DFT results

| Crystal | Case | Method | Remark | ΔE<sub>TS</sub> (vs. separated reactants) [eV] | Reaction barrier from the adsorbed state [eV] | ΔE<sub>TS</sub>, inhibited minus uninhibited surface, each at its best site [eV] | ΔE, separated reactants → adsorbed products [eV] |
|---|---|---|---|---|---|---|---|
| hydroxylated α-cristobalite SiO<sub>2</sub>(101) (4.9 single silanols/nm²) | reaction O-H* + Ru(tmm)(CO)3 → O-Ru(CO)3(tmm·H)* (Ru(tmm)(CO)3 = tricarbonyl(trimethylenemethane)ruthenium) at a full inhibitor layer of (dimethylamino)trimethylsilane (bound by SiMe3(NMe2) + H* → SiC3H9* + C2H7N; 2.5 per nm²), less one molecule per cell,, 1.63 nm² cell | ωB97M-V//r2SCAN+rVV10 | not checked against measurements | 0.61 | 1.41 | -0.13 | -0.80 |